Computed values

| crystal | symmetry | case | functional | remark | result |
|---|---|---|---|---|---|
| CoPtNi3Al5 | I4mm | +3% biaxial strain in the (001) plane | r2SCAN | - | atomic volume 12.3 Å³ per atom |
| rhombohedral Mg2PtGaO6 | R3 | - | optB86b-vdW | doubtful: it includes the strain energy of another functional's geometry | ΔHf -1.88 eV per atom |
| In4Al2N3Sb3 | P3m1 | at 1 GPa | rev-vdW-DF2 | - | atomic volume 20.5 Å³ per atom |
| tetragonal LuSbO4 | I4_1/a | - | BEEF-vdW | - | atomic volume 12.7 Å³ per atom |
| CaNbO2 | R-3m | - | TASK | - | mean density of states in a window of roughly ±0.4 eV centred on EF 0.271 states/eV per atom |
| triclinic C5H5NSe3 | P-1 | - | LDA | doubtful: it includes the strain energy of another functional's geometry | ΔHf 0.16 eV per atom |
| trigonal PbHg2S3 | P3m1 | at the lattice parameters of PbCd2S3 | HSE06 | - | CBM effective mass 0.21 m₀ |
| hexagonal Y8Fe | P-62m | - | SevenNet-l3i5 (machine-learned potential) | - | elastic stiffness coefficient c44 13.30 GPa; Poisson's ratio (Hill) 0.394; isotropic aggregate VP 3.501 km s⁻¹; polycrystalline transverse sound velocity 1.462 km s⁻¹; θD from elastic constants 159.0 K |